First-principles data

NiRhZn2 (P4/mmm, no. 123) was studied in MACE-MPA-0 (machine-learned potential), where its formation energy equals -0.34 eV per atom.

Within HSE, HfNiPt2 (P4/mmm, no. 123) is found to have a formation energy of -1.03 eV per atom.

Within RPA@r²SCAN, BrClH2O2PbSr (Cm, no. 8) is found to have a formation energy of -1.75 eV per atom.

Within r²SCAN, Au2ZnGeSe4 (I-42m) is found to have a formation energy of -0.22 eV per atom.

GeMo2Si7W2 (I4mm, no. 107) was studied in AM05, where its formation energy equals -0.52 eV per atom.

MgSc2Pt2 (Immm) was studied in HSE (remark: doubtful: it includes the strain energy of another functional's geometry), where its formation energy equals -1.13 eV per atom.

Within BEEF-vdW, CrMoNi8 (P4/m) is found to have a formation energy of -0.03 eV per atom.

Within WC, tetragonal perovskite BaO3Ti is found to have a formation energy of -3.46 eV per atom. In the lab, it shows a formation enthalpy of -1659.8 kJ/mol, or -3.4405 eV/atom (298 K).